RPBE predicts that orthorhombic LaRu2B2 (111) (space group No. 70) (remark: on (111), C next to La and Ru, H to B and Ru) has a final-state energy EFS for CH4 dissociation (adjacent fragments, RPBE) of -0.11 eV. RPBE gives orthorhombic PrNi5B2 (103) (space group No. 71) (remark: on (103), next to Ni and Pr) a final-state energy EFS for CH4 dissociation (adjacent fragments, RPBE) of 0.37 eV. RPBE predicts that rhombohedral PrCuAl2 (0001) (space group No. 166) (remark: on (0001), C next to Pr, H to Cu and Pr) has a final-state energy EFS for CH4 dissociation (adjacent fragments, RPBE) of 0.43 eV. RPBE gives marcasite-type nickel diselenide (010) (space group No. 58) (remark: on (010), C next to Ni, H to Se) a final-state energy EFS for CH4 dissociation (adjacent fragments, RPBE) of 2.06 eV. RPBE predicts that tetragonal CaIrIn5 (112) (space group No. 123) (remark: on (112), next to Ir) has a final-state energy EFS for CH4 dissociation (adjacent fragments, RPBE) of 1.00 eV.